Calculated properties

Ni2AgSn (Fm-3m, No. 225), keeping the Ni2MnSn lattice
functional: DFT (PBE)
magnetic moment: 0.00 μB/atom

MnFePtNi (Cmmm, No. 65)
functional: DFT (PBEsol)
magnetic moment: 1.69 μB/atom

MnFeCo6 (P4/mmm, No. 123), (110) biaxial strain, ε_∥ = +1.6%, ε_⊥ = 0
functional: DFT (PBEsol)
remark: doubtful
magnetic moment: 0.95 μB/atom

Mn6IrNiN2 (Fm-3m, No. 225)
functional: PW91
magnetic moment: 1.82 μB/atom

Rb2AgCrF6 (Fm-3m), -3% uniaxial strain along [110]
functional: DFT-LDA
magnetic moment: 0.30 μB/atom

NiClI, 2D slab
functional: vdW-DF2
magnetic moment: 0.67 μB/atom

γ-FeSi2
functional: DFT (PBE)
remark: doubtful
magnetic moment: 0.09 μB/atom

TiHf2NbO8 (P2, No. 3), uniaxially strained by -0.75% along [010]
functional: r2SCAN meta-GGA
magnetic moment: 0.08 μB/atom

cubic PbVO3
functional: DFT (PBE)
magnetic moment: 0.13 μB/atom

GdFe6Al6 (Immm, No. 71)
functional: PBE+U
magnetic moment: 0.22 μB/atom
experiment: Gd(Fe0.50Al0.50)12 (alloy, ThMn12 type, I4/mmm): saturation moment per atom = 0.162 μB (300 K, magnetization)

MnTe (F-43m, No. 216), under 3 GPa
functional: r2SCAN meta-GGA
magnetic moment: 2.50 μB/atom

CoNiAl2 (Cmcm, No. 63), (001) plane strained biaxially by -1%
functional: DFT (PBE)
magnetic moment: 0.07 μB/atom